[r²SCAN+rVV10] scheelite-type LiBiF4, (101) surface plane: surface energy = 0.55 J/m²
[DFT (r2SCAN)] ZrTi2Ni (Cmcm), (001) surface plane, no spin: surface energy = 2.24 J/m²
[DFT (r2SCAN)] Sc4Pt7Ge6 (Im-3m), (321) surface plane: surface energy = 1.33 J/m²
[r²SCAN+rVV10] strontium hydroxide (Pnma), (101) surface plane: surface energy = 0.45 J/m²
[DFT (r2SCAN)] Sc5Co (Cmcm), (021) surface plane: surface energy = 1.20 J/m²
[DFT (r2SCAN)] Hf3GeO8 (I-42m), (001) surface plane: surface energy = 1.38 J/m²
[DFT (r2SCAN)] Cs2HgSnSe4 (I-42m), (110) surface plane: surface energy = 0.16 J/m²
[r²SCAN+rVV10] Cd4ZnSe5 (R3m), (11-20) surface: surface energy = 0.45 J/m²
[DFT (r2SCAN)] ZrFe5Si3 (P4/mmm), (103) surface: surface energy = 2.27 J/m²
[DFT (r2SCAN)] B2 iron rhodium, (111) surface plane: surface energy = 2.40 J/m²
[r²SCAN+rVV10] BaSrSiSe4 (P2_1/m), (011) surface plane: surface energy = 0.39 J/m²
[DFT (r2SCAN)] La3Ni4Si4 (Immm), (114) surface plane, no spin: surface energy = 1.14 J/m²
[DFT (r2SCAN)] Hf2TcZn (Fm-3m), (111) surface plane: surface energy = 2.07 J/m²
[DFT (r2SCAN)] Ca2AuSi2 (C2/m), (10-1) surface plane: surface energy = 0.91 J/m²
[DFT (r2SCAN)] Mg3Ru2 (P4_132), (221) surface plane: surface energy = 1.57 J/m²
[DFT (r2SCAN)] BaSrAuN (R3m), (10-14) surface plane: surface energy = 0.37 J/m²
[DFT (r2SCAN)] Ir2HfIn (I4/mmm), (110) surface plane: surface energy = 2.21 J/m²
[r²SCAN+rVV10] Zn3Te2S (Cc), (101) surface plane: surface energy = 0.48 J/m²
[DFT (r2SCAN)] MgZr2Ag (P4/mmm), (111) surface plane: surface energy = 1.41 J/m²
[DFT (r2SCAN)] Zr3AlO (Cmcm), (001) surface plane: surface energy = 1.91 J/m²
[DFT (r2SCAN)] CuHg2AlS4 (I-4), (102) surface plane: surface energy = 0.44 J/m²
[DFT (r2SCAN)] FeSbTe (P2_1/c), (010) surface plane: surface energy = 0.65 J/m²
[DFT (r2SCAN)] GdZnIn (P6_3/mmc), (10-13) surface plane: surface energy = 1.08 J/m²
[DFT (r2SCAN)] silver thioarsenate (I-42m), (103) surface plane (remark: perhaps lowered by a distortion): surface energy = 0.35 J/m²